Task: estimate the HISS result for the H-decorated V_O near the interface between the (100) face of orthorhombic HfO2 and amorphous SiO2 (in o-HfO2, 0.3 Å away from interface 1) (remark: one site in one model; a metastable level in HSE06; the passivant doesn't stay bonded at the defect; includes a wider rearrangement of the stack; its depth differs with its charge; the same calculation in HSE06 missed its lab check).
Answer: trap level Et(0/-1) referenced to EV of orthorhombic HfO2 4.17 eV

Q: What does HSE06 give for interstitial H near the orthorhombic HfO2(100)/amorphous Al2O3 interface (3.5 Å inside a-Al2O3 from interface 1, coordinated by 1 O (q = +1) or 2 Al (q = -1)) (remark: one site in one model; its depth differs with its charge; this method missed its lab check)?
A: The trap level Et(+1/-1) referenced to EV of orthorhombic HfO2 is 4.11 eV, the (+1/-1) thermodynamic charge transition level referenced to the conduction-band minimum of orthorhombic HfO2, positive downward is 1.92 eV, the ε(+1/-1) − E_VBM, a-Al2O3 is 3.68 eV and the conduction band minimum of amorphous Al2O3 minus the (+1/-1) charge transition level is 1.76 eV.